DFT results

Crystal  Space group  System  Theory  Direction-averaged surface stress (tensile positive) [N/m]
monoclinic Ta2PdS6(40-1) surface  C2/m  S termination above S, Ta, S and Pd  r2SCAN+rVV10  0.5
monoclinic SrZn2F6(20-1) surface  C2/m  F termination above Zn  r²SCAN  0.4
rhombohedral Bi3ScO6(11-20) surface  R-3  Bi termination above O  r²SCAN  0.2
tetragonal V4MoFe(110) surface  P4/mmm  V4MoFe termination above V4MoFe  r²SCAN  1.5